First-principles data

| crystal | symmetry | system | functional | remark | result |
|---|---|---|---|---|---|
| güggenite (MgCu2O3) | - | Cr dopant on a Cu site (CrCu), 1 out of 16 | r2SCAN meta-GGA | doubtful | mean density of states in a window of roughly ±0.4 eV centred on EF 0.258 states/eV per atom; total spin magnetic moment of the cell 0.075 μB; spin polarization ratio near the Fermi energy -2.63 % |
| TaNbC | P3m1 | - | DFT (PBEsol) | - | mean density of states in a window of roughly ±0.4 eV centred on EF 0.388 states/eV per atom |
| La4Pd3Ag | Pmm2, no. 25 | Li dopant on a Pd site (LiPd) (site 1 of 3), 1 out of 12 | DFT (PBEsol) | - | mean density of states in a window of roughly ±0.4 eV centred on EF 0.879 states/eV per atom |
| Rh3Sn4 | R-3m, no. 166 | - | DFT (PBEsol) | - | mean density of states in a window of roughly ±0.4 eV centred on EF 0.459 states/eV per atom |
| Ta7Nb7V7C12P2 | R3 | far pair | revTPSS | - | mean density of states in a window of roughly ±0.4 eV centred on EF 0.495 states/eV per atom |
| δ-Al3Ni2 | - | Mg dopant on a Ni site (MgNi), 1 out of 12 | DFT-LDA | - | mean density of states in a window of roughly ±0.4 eV centred on EF 0.267 states/eV per atom |
| ZrSnPt3Se10 | P3m1, no. 156 | - | HSE12 | - | mean density of states in a window of roughly ±0.4 eV centred on EF 0.063 states/eV per atom |
| Sr2Pd5P2 | P4/mmm, no. 123 | - | r²SCAN+D3(BJ)-ATM | - | mean density of states in a window of roughly ±0.4 eV centred on EF 0.339 states/eV per atom |
| TaNb2CN2 | P-6m2, no. 187 | Cl dopant on a N site (ClN) (next to 3 Nb and 3 Ta), 1 out of 16 | HSE06 hybrid DFT | - | mean density of states in a window of roughly ±0.4 eV centred on EF 0.226 states/eV per atom |
| Hf3Rh2NiGa2Al | Cm, no. 8 | neutral Hf monovacancy (VHf) (site 2 of 2), 27-site supercell | SG4 | - | mean density of states in a window of roughly ±0.4 eV centred on EF 0.585 states/eV per atom |
| TaPt2S3Se3 | P3m1 | neutral Pt vacancy (site 2 of 2), 36-atom cell | optB88-vdW | - | mean density of states in a window of roughly ±0.4 eV centred on EF 0.317 states/eV per atom |
| Ru6Ta3Mo3Ni4 | Fmm2, no. 42 | - | N12 | - | mean density of states in a window of roughly ±0.4 eV centred on EF 0.962 states/eV per atom |